{"formula": "Bi2O2(SO4)", "sg": "C2/c", "xc": "DFT (r2SCAN)", "highest polar LO phonon frequency [cm⁻¹]": 1178}
{"formula": "La5GaTe8", "sg": "I-4", "xc": "r²SCAN and r²SCAN+rVV10", "highest polar LO phonon frequency [cm⁻¹]": 163}
{"formula": "monoclinic K4P2S6·4H2O", "sg": "P21/c", "xc": "DFT (r2SCAN)", "highest polar LO phonon frequency [cm⁻¹]": 3610}
{"formula": "CdZnTe2", "sg": "Cm", "xc": "r²SCAN and r²SCAN+rVV10", "highest polar LO phonon frequency [cm⁻¹]": 193}
{"formula": "CaIn2P2", "sg": "R-3m", "xc": "r²SCAN and r²SCAN+rVV10", "highest polar LO phonon frequency [cm⁻¹]": 334}
{"formula": "monoclinic La2YInO6", "sg": "P21/c", "xc": "DFT (r2SCAN)", "highest polar LO phonon frequency [cm⁻¹]": 611}
{"formula": "orthorhombic K2CuTaSe4", "sg": "Fddd", "xc": "r²SCAN and r²SCAN+rVV10", "highest polar LO phonon frequency [cm⁻¹]": 298}
{"formula": "monoclinic Sr2YAg5S6", "sg": "C2/m", "xc": "DFT (r2SCAN)", "highest polar LO phonon frequency [cm⁻¹]": 341}